Relaxed structures from a DFT study of C on Si's site near the interface of nitrided SiO2 on the polar faces of 4H-SiC

They can include metastable forms and reference structures, such as a clean host or a free molecule. Learned potentials proposed many of the starting structures, and made any amorphous part.

A periodic cell (C84H3N13O62Si121, charge +1, net moment 1 μB), relaxed in r2SCAN:
283
Lattice="11.0972 0 0 -0.4268 11.089 0 -0.4669 -0.38 26.8402" pbc="T T T"
C 7.931 0.673 0.534
C 2.055 2.105 0.709
C 6.205 6.483 0.734
C 3.093 7.34 0.721
N 11.031 0.145 0.794
C 10.078 2.955 0.786
C 1.201 4.97 0.809
N 7.981 8.616 0.753
N 4.98 1.393 0.931
N 5.311 9.583 0.868
N 7.038 3.587 0.973
N 4.155 4.308 0.969
N 9.113 5.748 0.979
N 2.441 10.314 0.995
C 10.583 10.012 1.099
Si -0.244 6.145 1.16
Si 7.015 9.967 1.24
Si 9.597 1.241 1.296
Si 4.93 7.873 1.282
Si 1.713 0.461 1.438
Si 6.645 1.895 1.353
Si 3.757 2.626 1.368
Si 0.741 3.306 1.421
Si 8.703 4.111 1.431
Si 5.793 4.76 1.447
Si 2.876 5.518 1.423
Si 7.95 7.018 1.389
Si 4.134 10.79 1.389
Si 1.934 8.698 1.536
C -0.138 8.97 1.767
C -0.099 6.309 3.123
C 9.704 1.117 3.173
C 6.72 1.85 3.241
C 5.009 7.773 3.196
C 10.304 9.183 3.217
C 7.163 10.008 3.162
C 1.596 0.396 3.285
C 3.724 2.602 3.262
C 0.749 3.328 3.278
C 8.827 4.068 3.289
C 5.855 4.826 3.304
C 2.878 5.567 3.284
C 7.994 7.045 3.263
C 4.169 10.745 3.274
C 2.073 8.529 3.351
Si 6.722 8.283 3.85
Si 8.889 10.456 3.779
Si 6.314 0.139 3.886
Si 3.326 0.889 3.926
Si 0.308 1.619 3.896
Si 8.413 2.342 3.891
Si 5.439 3.09 3.91
Si 2.458 3.835 3.913
Si 10.556 4.579 3.853
Si 7.563 5.316 3.92
Si 4.585 6.064 3.905
Si 1.592 6.788 3.884
Si 9.725 7.489 3.852
Si 3.778 9.017 3.921
Si 0.812 9.761 3.989
C 8.879 10.459 5.702
C 6.308 0.132 5.78
C 3.315 0.877 5.805
C 0.317 1.609 5.776
C 8.436 2.339 5.773
C 5.452 3.09 5.791
C 2.463 3.834 5.79
C 10.568 4.585 5.75
C 7.572 5.319 5.793
C 4.592 6.063 5.789
C 1.594 6.79 5.779
C 9.717 7.528 5.751
C 6.719 8.273 5.757
C 3.751 9.007 5.806
C 0.767 9.75 5.833
Si 1.606 0.387 6.431
Si 9.711 1.096 6.384
Si 6.73 1.855 6.42
Si 3.747 2.607 6.423
Si 0.748 3.345 6.396
Si 8.856 4.083 6.389
Si 5.867 4.823 6.423
Si 2.887 5.564 6.413
Si -0.11 6.302 6.401
Si 8.004 7.044 6.405
Si 5.024 7.777 6.431
Si 2.041 8.505 6.442
Si 10.143 9.246 6.408
Si 7.162 9.987 6.392
Si 4.173 10.731 6.434
C 1.604 0.371 8.295
C 9.707 1.094 8.261
C 6.726 1.86 8.303
C 3.751 2.607 8.294
C 0.75 3.34 8.275
C 8.85 4.086 8.262
C 5.867 4.821 8.307
C 2.894 5.563 8.289
C -0.116 6.307 8.276
C 8.005 7.042 8.298
C 5.017 7.773 8.314
C 2.03 8.505 8.329
C 10.137 9.253 8.298
C 7.153 9.99 8.287
C 4.163 10.729 8.319
Si -0.1 -0.11 8.938
Si 8.005 0.624 8.933
Si 5.016 1.369 8.948
Si 2.051 2.086 8.896
Si 10.111 2.833 8.86
Si 7.152 3.591 8.933
Si 1.18 5.095 8.89
Si 9.288 5.801 8.929
Si 6.296 6.544 8.947
Si 8.432 8.767 8.94
Si 5.445 9.493 8.95
Si 4.162 4.33 8.953
Si 3.31 7.275 8.967
Si 0.311 8.017 8.955
Si 2.451 10.235 8.965
C 10.102 2.832 10.71
C -0.095 -0.101 10.84
C 8.004 0.63 10.828
C 5.008 1.367 10.838
C 2.059 2.071 10.753
C 7.155 3.596 10.826
C 1.18 5.106 10.75
C 9.288 5.798 10.83
C 6.294 6.543 10.84
C 8.431 8.776 10.832
C 5.433 9.483 10.847
C 4.162 4.33 10.858
C 3.297 7.269 10.869
C 0.295 8.015 10.861
C 2.44 10.228 10.871
Si 0.745 3.335 11.159
Si 9.724 1.141 11.441
Si 6.716 1.872 11.446
Si 8.882 4.062 11.441
Si 8.007 7.045 11.443
Si 1.604 0.394 11.509
Si 3.719 2.601 11.471
Si 5.882 4.82 11.484
Si 2.859 5.54 11.5
Si -0.106 6.274 11.496
Si 5.004 7.75 11.501
Si 2 8.493 11.498
Si 10.133 9.277 11.484
Si 7.137 9.997 11.462
Si 4.157 10.725 11.471
C 0.745 3.329 12.883
C 9.738 1.17 13.338
C 6.698 1.883 13.314
C 8.011 7.055 13.306
C 7.124 10.008 13.347
C 3.701 2.609 13.376
C 8.914 4.049 13.359
C 5.917 4.829 13.396
C 2.837 5.502 13.437
C 4.982 7.722 13.421
C 1.979 8.483 13.382
C 10.123 9.31 13.393
C 4.15 10.71 13.359
C 1.603 0.415 13.497
C -0.116 6.251 13.451
Si 0.37 1.838 13.907
Si 8.419 2.358 13.933
Si 2.225 3.734 13.9
Si -0.363 4.382 13.912
Si 7.675 5.328 13.932
Si 3.695 8.981 13.943
Si 6.268 0.159 13.955
Si 3.345 0.886 14.013
Si 5.436 3.126 13.997
Si 9.687 7.58 13.97
Si 6.713 8.262 13.98
Si 8.816 10.554 13.955
Si 4.565 5.962 14.062
Si 1.578 6.729 14.101
Si 0.728 9.742 14.082
C 0.746 3.298 15.205
O 7.962 5.448 15.547
H 6.725 8.256 15.461
O 3.646 0.966 15.638
O 8.4 2.194 15.572
O 3.494 8.94 15.566
O 8.563 10.743 15.59
N 6.311 0.411 15.698
O 4.566 5.683 15.702
N 9.509 7.773 15.681
N 5.385 3.102 15.758
N 0.74 9.429 15.83
N 1.638 6.795 15.884
Si 7.932 0.759 16.205
Si 5.063 1.464 16.302
H 0.73 3.272 16.294
Si 2.139 8.44 16.31
Si 8.993 6.315 16.447
Si 5.014 4.494 16.738
O 10.368 5.445 16.718
Si -0.622 8.779 16.709
Si 0.614 6.261 17.207
O 6.121 5.16 17.73
O 0.03 7.694 17.742
O 7.914 0.882 17.785
O 3.901 3.929 17.821
O 8.227 6.754 17.772
O 2.59 8.43 17.839
O 9.743 9.692 17.83
O 4.9 1.518 17.918
Si 6.867 6.348 18.532
O 1.139 5.669 18.652
O 5.948 7.68 18.665
O 0.278 0.645 18.833
Si 3.984 2.594 18.75
O 2.506 1.991 18.989
Si 9.995 10.472 19.218
Si 7.61 0.394 19.286
O 6.022 10.343 19.327
Si 2.466 8.857 19.377
O 2.076 10.425 19.401
Si 1.713 0.738 19.585
Si 5.532 8.833 19.726
O 8.995 -0.227 19.803
O 7.401 5.833 19.964
O 3.947 8.771 20.007
O 10.096 6.244 20.119
Si 0.639 6.407 20.054
O 1.424 7.848 20.117
O 7.391 1.739 20.156
O 4.623 2.832 20.208
O -0.402 9.794 20.556
Si 8.774 5.536 20.769
O 8.895 3.906 20.886
O 6.238 8.422 21.118
O 1.389 0.851 21.188
Si 7.891 2.717 21.358
O 1.08 5.715 21.464
Si 5.097 2.624 21.731
Si 0.17 10.657 21.825
O 6.518 3.384 21.932
O 5.395 1.076 22.139
O 7.529 10.443 22.147
O 8.567 6.134 22.256
O 8.622 1.839 22.52
Si 6.568 9.197 22.477
O 3.929 3.125 22.723
O 10.481 0.025 22.77
O 1.201 9.878 22.812
Si 8.927 0.318 22.99
Si 1.243 5.818 23.058
O 5.237 9.776 23.191
Si 5.222 0.207 23.488
Si 7.707 6.632 23.509
O 2.361 6.913 23.471
O 7.31 8.183 23.454
O 1.754 4.374 23.552
O 6.358 5.742 23.682
O 3.661 0.221 23.827
O -0.067 6.219 23.924
Si 3.123 3.665 23.998
Si 1.993 10.349 24.146
O 8.582 -0.031 24.56
O 4.124 4.697 24.742
O 6.074 0.793 24.763
Si 5.24 5.853 24.827
O 8.603 6.565 24.841
O 4.545 7.32 24.822
Si 2.945 7.537 24.831
O 2.604 2.53 25.037
O 2.539 9.074 24.951
O 1.485 0.111 25.153
O -0.102 2.09 25.243
Si 10.037 5.958 25.172
O 9.851 4.359 25.336
O 8.188 2.301 25.357
Si 7.531 0.8 25.486
Si 1.405 1.642 25.667
Si 9.658 2.839 25.791
O 6.036 5.749 26.23
O 2.383 6.758 26.157
H 0.85 4.534 26.562
O -0.546 6.639 26.58

A periodic cell (C84H3N13O62Si121, charge +1, net moment 1 μB), relaxed in r2SCAN:
283
Lattice="11.0972 0 0 -0.4268 11.089 0 -0.4669 -0.38 26.8402" pbc="T T T"
C 7.988 0.663 0.527
C 2.001 2.039 0.704
C 6.275 6.435 0.744
C 3.233 7.277 0.69
C 10.134 2.878 0.789
N 5.003 1.359 0.925
C 1.178 5.083 0.864
C 0.084 8.105 0.874
N 8.13 8.657 0.896
N 5.354 9.553 0.857
N 7.086 3.573 0.971
N 4.158 4.251 0.969
N 9.228 5.793 1.024
N 2.474 10.236 0.955
N 10.614 10.695 1.025
Si 7.04 9.978 1.219
Si 9.717 1.046 1.329
Si 6.681 1.876 1.349
Si 5.003 7.828 1.264
Si 1.629 0.291 1.37
Si 3.745 2.562 1.362
Si 0.749 3.325 1.425
Si 8.769 4.087 1.434
Si 5.81 4.726 1.429
Si 2.921 5.498 1.425
Si 7.975 6.991 1.398
Si 2.014 8.568 1.392
Si 4.144 10.748 1.368
Si -0.202 6.275 1.498
C 10.488 9.375 1.564
C 10.181 9.234 3.046
C 9.704 1.112 3.207
C 6.722 1.831 3.237
C 5.002 7.752 3.185
C 7.158 9.994 3.163
C 1.605 0.37 3.252
C 3.72 2.573 3.257
C 0.754 3.32 3.288
C 8.839 4.06 3.296
C 5.859 4.803 3.293
C 2.887 5.548 3.29
C -0.108 6.26 3.329
C 7.986 7.04 3.275
C 2.019 8.485 3.26
C 4.158 10.716 3.255
Si 8.865 10.476 3.804
Si 6.294 0.122 3.876
Si 3.315 0.86 3.906
Si 0.321 1.595 3.887
Si 8.414 2.331 3.89
Si 5.435 3.067 3.9
Si 2.463 3.812 3.916
Si 10.553 4.536 3.929
Si 7.561 5.296 3.919
Si 4.591 6.042 3.903
Si 1.605 6.765 3.921
Si 9.711 7.517 3.859
Si 6.706 8.275 3.851
Si 3.74 8.989 3.881
Si 0.786 9.746 3.891
C 8.861 10.453 5.714
C 6.295 0.116 5.772
C 3.307 0.856 5.79
C 0.315 1.593 5.771
C 8.427 2.329 5.776
C 5.446 3.074 5.785
C 2.46 3.818 5.794
C 10.559 4.552 5.8
C 7.57 5.307 5.794
C 4.592 6.046 5.787
C 1.601 6.773 5.799
C 9.704 7.536 5.753
C 6.705 8.264 5.756
C 3.728 8.987 5.777
C 0.735 9.722 5.767
Si 1.596 0.362 6.404
Si 9.706 1.089 6.384
Si 6.721 1.841 6.416
Si 3.741 2.586 6.417
Si 0.749 3.322 6.412
Si 8.846 4.065 6.407
Si 5.863 4.806 6.421
Si 2.89 5.545 6.42
Si -0.117 6.291 6.402
Si 7.993 7.036 6.404
Si 5.008 7.764 6.42
Si 2.025 8.493 6.426
Si 10.129 9.242 6.407
Si 7.147 9.977 6.394
Si 4.159 10.711 6.418
C 1.597 0.35 8.276
C 9.702 1.085 8.261
C 6.719 1.846 8.3
C 3.745 2.59 8.29
C 0.748 3.322 8.285
C 8.838 4.073 8.274
C 5.86 4.807 8.305
C 2.89 5.549 8.293
C -0.124 6.298 8.277
C 7.997 7.032 8.296
C 5.007 7.763 8.306
C 2.018 8.499 8.316
C 10.131 9.246 8.294
C 7.144 9.979 8.286
C 4.155 10.713 8.308
Si -0.104 -0.12 8.934
Si 7.999 0.613 8.931
Si 5.01 1.353 8.943
Si 2.047 2.067 8.892
Si 10.105 2.822 8.865
Si 7.142 3.578 8.937
Si 1.174 5.083 8.891
Si 9.279 5.791 8.931
Si 6.287 6.532 8.943
Si 8.425 8.757 8.937
Si 5.436 9.481 8.945
Si 4.156 4.314 8.952
Si 3.301 7.266 8.959
Si 0.303 8.008 8.952
Si 2.444 10.222 8.958
C 2.055 2.057 10.749
C 10.097 2.823 10.712
C 1.174 5.096 10.75
C -0.098 -0.11 10.837
C 7.999 0.621 10.826
C 5.003 1.354 10.834
C 7.149 3.585 10.827
C 9.282 5.79 10.831
C 6.288 6.534 10.836
C 8.426 8.767 10.829
C 5.427 9.474 10.843
C 4.157 4.318 10.857
C 3.29 7.26 10.863
C 0.29 8.006 10.858
C 2.435 10.217 10.866
Si 0.742 3.323 11.157
Si 9.72 1.131 11.44
Si 6.711 1.861 11.445
Si 8.876 4.053 11.441
Si 8.001 7.037 11.442
Si 1.6 0.383 11.508
Si 3.715 2.589 11.469
Si 5.877 4.811 11.483
Si 2.854 5.53 11.497
Si -0.111 6.266 11.495
Si 4.998 7.742 11.496
Si 1.995 8.484 11.496
Si 10.129 9.269 11.482
Si 7.131 9.988 11.459
Si 4.152 10.715 11.469
C 0.744 3.319 12.881
C 9.735 1.161 13.336
C 6.694 1.875 13.312
C 8.008 7.049 13.306
C 7.12 10 13.345
C 3.699 2.602 13.376
C 8.911 4.042 13.358
C 5.915 4.824 13.395
C 2.834 5.495 13.435
C -0.119 6.244 13.45
C 4.978 7.715 13.416
C 1.976 8.474 13.38
C 10.121 9.303 13.391
C 4.147 10.702 13.358
C 1.602 0.407 13.497
Si 0.367 1.829 13.906
Si 8.416 2.351 13.928
Si 2.223 3.727 13.899
Si -0.366 4.373 13.909
Si 7.673 5.323 13.934
Si 3.692 8.973 13.939
Si 6.265 0.152 13.956
Si 3.344 0.879 14.015
Si 5.433 3.122 13.997
Si 9.685 7.574 13.97
Si 6.709 8.255 13.978
Si 8.813 10.546 13.953
Si 4.563 5.957 14.059
Si 1.574 6.721 14.101
Si 0.727 9.735 14.081
C 0.742 3.291 15.203
O 7.963 5.445 15.549
H 6.719 8.248 15.458
O 3.65 0.965 15.639
O 8.401 2.19 15.567
O 3.494 8.93 15.563
O 8.562 10.737 15.588
N 6.311 0.408 15.699
O 4.568 5.685 15.699
N 9.511 7.77 15.681
N 5.387 3.105 15.758
N 0.744 9.422 15.829
N 1.634 6.785 15.884
Si 7.934 0.756 16.202
Si 5.067 1.466 16.303
H 0.726 3.266 16.292
Si 2.141 8.429 16.309
Si 8.99 6.316 16.451
Si 5.021 4.501 16.739
O 10.362 5.444 16.731
Si -0.619 8.778 16.71
Si 0.613 6.257 17.214
O 6.122 5.18 17.734
O 0.034 7.694 17.742
O 7.926 0.888 17.78
O 3.911 3.939 17.823
O 8.22 6.771 17.768
O 2.6 8.409 17.837
O 9.755 9.696 17.831
O 4.911 1.527 17.919
Si 6.862 6.371 18.537
Si 3.986 2.599 18.746
O 1.141 5.672 18.661
O 5.943 7.701 18.682
O 0.262 0.667 18.828
O 2.503 1.999 18.944
Si 9.996 10.483 19.218
Si 7.613 0.404 19.28
O 2.058 10.43 19.349
O 6.013 10.367 19.318
Si 2.463 8.866 19.365
Si 1.712 0.751 19.551
Si 5.525 8.862 19.735
O 8.988 -0.236 19.799
O 7.401 5.869 19.973
O 3.939 8.802 20.01
O 7.395 1.751 20.146
O 10.099 6.266 20.112
Si 0.642 6.418 20.06
O 1.427 7.859 20.118
O 4.6 2.823 20.217
O -0.388 9.821 20.558
Si 8.779 5.557 20.762
O 8.893 3.927 20.855
O 6.229 8.48 21.135
O 1.426 0.874 21.158
Si 7.892 2.741 21.338
O 1.068 5.732 21.48
Si 5.093 2.646 21.74
Si 0.205 10.693 21.814
O 6.517 3.408 21.909
O 5.398 1.105 22.167
O 7.57 10.478 22.166
O 8.593 6.139 22.259
O 8.638 1.883 22.502
Si 6.595 9.242 22.492
O 3.937 3.166 22.737
O 10.521 0.083 22.754
O 1.25 9.923 22.794
Si 8.969 0.372 22.985
Si 1.257 5.854 23.072
O 5.293 9.828 23.249
O 2.396 6.941 23.448
O 7.342 8.204 23.439
Si 5.262 0.257 23.535
Si 7.717 6.648 23.496
O 1.773 4.419 23.588
O 6.364 5.766 23.658
O 3.706 0.243 23.9
O -0.043 6.288 23.944
Si 3.142 3.7 24.026
Si 2.014 10.378 24.153
O 8.647 0.059 24.565
O 6.139 0.883 24.775
O 4.16 4.716 24.772
Si 5.277 5.875 24.834
O 8.584 6.583 24.847
O 4.576 7.344 24.824
Si 2.976 7.554 24.816
O 2.541 9.084 24.947
O 1.468 0.154 25.112
O 2.634 2.559 25.064
O -0.057 2.233 25.192
Si 10.071 6.168 25.221
O 8.257 2.411 25.358
Si 7.605 0.893 25.491
O 9.958 4.55 25.53
Si 1.406 1.677 25.655
Si 9.725 2.961 25.817
O 2.423 6.734 26.125
O 6.127 5.796 26.206
O -0.537 7.388 26.305
H 0.77 4.702 26.614

A periodic cell (C84H3N13O62Si121, charge +2), relaxed in r2SCAN:
283
Lattice="11.0972 0 0 -0.4268 11.089 0 -0.4669 -0.38 26.8402" pbc="T T T"
C 7.977 0.643 0.549
C 3.211 7.252 0.642
C 2.041 2.02 0.713
C 6.242 6.422 0.732
C 10.112 2.875 0.791
C 1.227 4.921 0.794
N 8.134 8.59 0.79
N 5.006 1.37 0.924
N 5.352 9.554 0.87
N 7.053 3.549 0.961
N 4.16 4.247 0.954
N 9.141 5.666 0.963
C 9.268 9.069 1.043
N 2.495 10.276 0.968
N 10.637 11.005 1.083
Si -0.217 6.077 1.164
Si 9.707 1.129 1.348
Si 5.008 7.824 1.29
Si 6.982 10.047 1.289
Si 1.643 0.363 1.442
Si 6.668 1.873 1.364
Si 3.744 2.571 1.367
Si 0.761 3.252 1.419
Si 8.725 4.021 1.429
Si 5.79 4.709 1.429
Si 2.906 5.455 1.401
Si 7.939 6.83 1.395
Si 4.168 10.796 1.384
Si 2.298 8.656 1.475
C 10.13 9.817 1.697
C -0.117 6.358 3.079
C 9.673 1.154 3.234
C 6.713 1.851 3.249
C 7.98 7.059 3.224
C 4.988 7.771 3.189
C 2 8.525 3.246
C 10.158 9.39 3.189
C 7.142 10.017 3.175
C 1.623 0.412 3.297
C 3.72 2.597 3.257
C 0.742 3.338 3.274
C 8.816 4.074 3.283
C 5.85 4.825 3.284
C 2.873 5.565 3.256
C 4.159 10.747 3.263
Si 10.539 4.591 3.845
Si 1.575 6.781 3.845
Si 9.711 7.579 3.792
Si 6.288 0.151 3.904
Si 3.317 0.896 3.937
Si 0.299 1.626 3.911
Si 8.401 2.362 3.917
Si 5.429 3.091 3.911
Si 2.45 3.831 3.908
Si 7.554 5.318 3.916
Si 4.574 6.054 3.899
Si 6.702 8.291 3.856
Si 3.76 9.032 3.904
Si 0.76 9.799 3.921
Si 8.819 10.545 3.895
C 10.551 4.606 5.735
C 1.579 6.802 5.739
C 9.699 7.567 5.701
C 6.698 8.29 5.749
C 6.283 0.144 5.786
C 3.303 0.888 5.807
C 0.299 1.623 5.783
C 8.413 2.365 5.79
C 5.437 3.103 5.787
C 2.45 3.844 5.78
C 7.557 5.34 5.78
C 4.577 6.071 5.774
C 3.715 9.015 5.779
C 0.732 9.755 5.778
C 8.83 10.499 5.767
Si 1.587 0.394 6.419
Si 9.69 1.129 6.416
Si 6.71 1.873 6.433
Si 3.733 2.619 6.426
Si 0.734 3.362 6.395
Si 8.84 4.105 6.394
Si 5.853 4.835 6.422
Si 2.87 5.574 6.402
Si -0.13 6.328 6.376
Si 7.991 7.065 6.393
Si 5.001 7.784 6.422
Si 2.006 8.515 6.421
Si 10.116 9.271 6.406
Si 7.128 10.005 6.423
Si 4.148 10.745 6.437
C 1.585 0.378 8.281
C 9.69 1.117 8.278
C 6.707 1.873 8.307
C 3.734 2.62 8.29
C 0.732 3.357 8.268
C 8.834 4.105 8.26
C 5.851 4.835 8.299
C 2.876 5.578 8.274
C -0.134 6.327 8.252
C 7.992 7.06 8.282
C 4.997 7.788 8.3
C 2.008 8.519 8.306
C 10.12 9.269 8.289
C 7.127 10.002 8.3
C 4.143 10.737 8.315
Si -0.116 -0.095 8.941
Si 7.987 0.64 8.945
Si 2.033 2.097 8.891
Si 10.095 2.854 8.869
Si 7.136 3.607 8.936
Si 1.162 5.112 8.882
Si 9.273 5.82 8.925
Si 6.281 6.559 8.941
Si 0.293 8.032 8.949
Si 8.416 8.782 8.942
Si 4.998 1.381 8.951
Si 4.145 4.344 8.95
Si 3.29 7.289 8.958
Si 5.423 9.504 8.957
Si 2.431 10.245 8.962
C 2.043 2.081 10.745
C 10.087 2.848 10.711
C 1.165 5.12 10.74
C -0.109 -0.089 10.838
C 7.989 0.643 10.831
C 4.992 1.377 10.835
C 7.141 3.609 10.824
C 9.275 5.813 10.823
C 6.28 6.557 10.831
C 8.417 8.788 10.828
C 5.416 9.493 10.847
C 4.148 4.342 10.851
C 3.282 7.281 10.857
C 0.281 8.028 10.851
C 2.424 10.238 10.863
Si 0.732 3.349 11.158
Si 9.71 1.155 11.444
Si 6.701 1.884 11.45
Si 8.868 4.076 11.443
Si 7.994 7.057 11.443
Si 1.59 0.405 11.51
Si 3.704 2.613 11.47
Si 5.868 4.833 11.484
Si 2.845 5.553 11.497
Si -0.119 6.287 11.494
Si 4.989 7.76 11.501
Si 1.986 8.504 11.495
Si 10.12 9.289 11.485
Si 7.122 10.008 11.464
Si 4.141 10.736 11.473
C 0.736 3.34 12.879
C 9.727 1.18 13.337
C 6.686 1.893 13.314
C 8 7.065 13.304
C 7.113 10.017 13.345
C 3.689 2.62 13.373
C 8.903 4.059 13.358
C 5.906 4.84 13.394
C 2.827 5.513 13.432
C -0.126 6.262 13.445
C 4.97 7.731 13.418
C 1.968 8.493 13.376
C 10.113 9.319 13.391
C 4.138 10.72 13.357
C 1.593 0.424 13.494
Si 0.36 1.849 13.905
Si 8.408 2.367 13.936
Si 2.214 3.745 13.898
Si -0.373 4.392 13.91
Si 7.664 5.339 13.933
Si 3.684 8.991 13.94
Si 6.257 0.168 13.956
Si 3.335 0.896 14.014
Si 5.424 3.136 13.999
Si 9.676 7.589 13.97
Si 6.701 8.271 13.98
Si 8.806 10.562 13.955
Si 4.555 5.97 14.067
Si 1.568 6.74 14.098
Si 0.718 9.751 14.083
C 0.736 3.308 15.201
O 7.956 5.456 15.546
H 6.712 8.263 15.46
O 3.638 0.975 15.637
O 8.391 2.198 15.574
O 3.486 8.95 15.563
O 8.557 10.747 15.588
N 6.304 0.416 15.697
O 4.561 5.686 15.706
N 9.502 7.776 15.682
N 5.376 3.109 15.758
N 0.734 9.433 15.828
N 1.637 6.802 15.878
Si 7.925 0.761 16.207
Si 5.058 1.469 16.303
H 0.721 3.28 16.29
Si 2.135 8.446 16.311
Si 8.994 6.315 16.448
Si 5.014 4.498 16.746
O 10.372 5.446 16.708
Si -0.625 8.779 16.711
Si 0.618 6.26 17.201
O 6.13 5.157 17.735
O 0.034 7.692 17.74
O 7.914 0.87 17.787
O 3.911 3.93 17.838
O 8.242 6.741 17.784
O 2.591 8.431 17.84
O 9.742 9.69 17.833
O 4.905 1.517 17.92
Si 6.883 6.335 18.545
O 1.152 5.662 18.641
O 5.968 7.667 18.683
O 0.3 0.63 18.837
Si 3.997 2.591 18.762
O 2.522 1.986 19.008
Si 10.009 10.465 19.221
Si 7.625 0.384 19.291
O 6.042 10.328 19.349
Si 2.48 8.845 19.382
O 2.095 10.414 19.422
Si 1.732 0.729 19.595
Si 5.547 8.819 19.74
O 9.015 -0.222 19.813
O 7.422 5.818 19.98
Si 0.658 6.389 20.048
O 3.961 8.754 20.012
O 10.117 6.227 20.107
O 1.445 7.826 20.125
O 7.405 1.728 20.165
O 4.642 2.816 20.223
O -0.389 9.777 20.558
Si 8.804 5.518 20.768
O 8.922 3.89 20.899
O 6.243 8.403 21.14
O 1.402 0.838 21.199
Si 7.919 2.698 21.364
O 1.08 5.685 21.468
Si 5.131 2.599 21.738
Si 0.193 10.635 21.824
O 6.547 3.361 21.949
O 5.432 1.049 22.149
O 7.562 10.412 22.163
O 8.639 6.125 22.264
O 8.652 1.815 22.526
Si 6.593 9.173 22.491
O 10.514 -0.01 22.79
O 3.974 3.087 22.752
O 1.237 9.852 22.804
Si 8.961 0.294 22.991
Si 1.291 5.792 23.052
O 5.277 9.758 23.23
O 2.419 6.896 23.421
Si 5.254 0.191 23.501
Si 7.774 6.616 23.511
O 7.336 8.155 23.47
O 1.818 4.364 23.571
O 6.449 5.69 23.692
O 3.693 0.202 23.843
Si 3.174 3.635 24.024
O 0.02 6.202 23.985
Si 2.025 10.322 24.136
O 8.613 -0.045 24.572
O 6.098 0.783 24.786
O 4.197 4.657 24.772
Si 5.309 5.821 24.808
O 4.614 7.292 24.761
Si 3.02 7.518 24.766
O 8.676 6.582 24.853
O 2.585 9.04 24.939
O 1.513 0.074 25.149
O 2.632 2.511 25.07
O -0.072 2.075 25.226
Si 10.096 5.953 25.202
O 8.215 2.294 25.369
O 9.893 4.357 25.401
Si 7.564 0.79 25.485
Si 1.426 1.602 25.665
Si 9.695 2.81 25.798
O 2.487 6.705 26.103
O 6.127 5.81 26.212
H 0.863 4.484 26.546
O -0.53 6.66 26.649
